Simulation summary

When ordered Sn0.5Si0.125Ge0.375 (P3m1, no. 156) (-1.5% (0001) biaxial strain) is calculated with PET-MAD-S 1.6 (machine-learned potential), the strain energy is 4.548 meV per atom and the avg. in-plane stress (+ = tension) is -1.726 GPa.
We ran PET-OMat-S (machine-learned potential) on γ-Bi2Sn2O7 (+4.5% biaxial (001) strain at constant perpendicular cell length) and found that its strain energy is 55.84 meV per atom and its avg. in-plane stress (+ = tension) is 12.75 GPa.
We ran DFT-PBE on ordered AlAs0.5P0.5 (R3m, no. 160) (+1% (11-20) biaxial strain) and found that its strain energy is 2.176 meV per atom and its avg. in-plane stress (+ = tension) is 1.552 GPa.
We ran SevenNet-0 (machine-learned potential) on Ir2PtNiSi4 (Pm, no. 6) (-3% (100) biaxial strain) and found that its strain energy is 18.81 meV per atom and its avg. in-plane stress (+ = tension) is -6.814 GPa.
When bulk Janus 3R-MoSSe (-3% biaxial (0001) strain at constant perpendicular cell length) is calculated with MACE-MPA-0+D3(BJ) (machine-learned potential), the strain energy is 34.71 meV per atom and the avg. in-plane stress (+ = tension) is -10.68 GPa.
We ran SevenNet-0 (machine-learned potential) on MnRuCo2Pt2Ni2 (P4/mmm, no. 123) (-2.4% (001) biaxial strain) (remark: doubtful: it relaxed to a cell whose proportions differ from the given one's by over 8%) and found that its strain energy is 3.823 meV per atom and its avg. in-plane stress (+ = tension) is -2.281 GPa.
We ran PET-MAD-S 1.6+D3(BJ) (machine-learned potential) on an atomically thin sheet of In2PBr (-1.2% in-plane biaxial strain) and found that its strain energy is 2.500 meV per atom and its avg. in-plane σ_2D (tension > 0) is -1.276 N/m.
We ran rigid-ion Morse (force field) on ordered Mg0.875Zn0.125O (Cmmm, no. 65) (ε = -2.25% along [100], all other strain components zero) and found that its strain energy is 4.893 meV per atom and its longitudinal stress in uniaxial tension (+) or compression (−) is -7.560 GPa.
We ran DFT-PBEsol on β-Ga2O3 (under +1.12% shear between [001] and [010]) and found that its strain energy is 0.188 meV per atom and its τ_shear is 0.510 GPa.
We ran PET-OMat-S (machine-learned potential) on ordered Ba0.5Sr0.5ZrO3 (Pmm2, no. 25) (uniaxially strained by -1% along [100]) and found that its strain energy is 1.210 meV per atom and its longitudinal stress in uniaxial tension (+) or compression (−) is -2.596 GPa.
When ordered MoSe1.25Te0.75 (P3m1, no. 156) (+1.2% (0001) biaxial strain) is calculated with PBE+D3(BJ), the strain energy is 3.367 meV per atom and the avg. in-plane stress (+ = tension) is 2.252 GPa.
We ran PET-OMat-S (machine-learned potential) on LuGa3 (Pm-3m) (+4.5% uniaxial strain along [111]) and found that its strain energy is 9.285 meV per atom and its longitudinal stress in uniaxial tension (+) or compression (−) is 3.415 GPa.